r2SCAN+rVV10 predicts that amorphous Ta-W-Ge-Ti-O (cation ratio Ta:W:Ge:Ti = 48:26:17:9) (remark: a learned potential made the glass; the cells have voids) has a mean Born charge (Ge) of 3.95 e, a mean Born charge (O) of -2.21 e, a mean Born charge (Ta) of 6.17 e, a mean Born charge (Ti) of 5.03 e and a mean Born charge (W) of 5.34 e.